DFT results

HfZrO4 (space group Pc), N on O's site, on the O site with 2 Hf + 1 Zr neighbours at a mean 2.11 Å, net spin 1 μB at charge 0 and 0 μB at charge -1, in a metastable form at charge -1
functional: HISS
remark: one charge is never the lowest (negative U); the host also self-traps holes; such values missed their lab check
luminescence band width at 0 K for capture of a hole by the defect with charge -1: 0.57 eV

4H-silicon carbide (space group P6_3mc), interstitial carbon paired with interstitial carbon, μ_tot(q = +1) = 1 μB, μ_tot(q = 0) = 0 μB
functional: DFT (r2SCAN)
remark: such values missed their lab check
free-to-bound emission linewidth at 0 K (electron capture in charge state +1): 0.46 eV